First-principles data

Formula & Case & Theory & Remark & Result \\
\hline
Zn(C2H5)2(ads) → Zn(C2H5)(ads) + C2H5(ads) on Mo(110) & - & harmonic transition-state theory on optB88-vdW//rev-vdW-DF2 & the same calculation in rev-vdW-DF2 missed its lab check on barriers; the saddle has no imaginary mode on a rigid slab; it probably has a faster way to split & log10 of the forward rate constant in s⁻¹ at 200 °C 12.6; log10 of the forward rate constant in s⁻¹ at 300 °C 12.6; log10 of the forward rate constant in s⁻¹ at 400 °C 12.6; base-10 logarithm of the per-site reverse rate constant in s⁻¹ at 300 °C and unit coverages 6.2; log10 of the fraction of gas-phase collisions with the surface that lead to reaction at 300 °C 0.0 \\
HCN* → CH* + N* on Ru(0001) at a CH precoverage of 9.8 nm⁻² & in-plane cell area 1.02 nm² & harmonic transition-state theory on rev-vdW-DF2 & this method missed its lab check on clean surfaces' barriers & log10 of the forward rate constant in s⁻¹ at 200 °C 4.7; log10 of the forward rate constant in s⁻¹ at 300 °C 6.2; log10 of the forward rate constant in s⁻¹ at 400 °C 7.2; base-10 logarithm of the per-site reverse rate constant in s⁻¹ at 300 °C and unit coverages 0.3 \\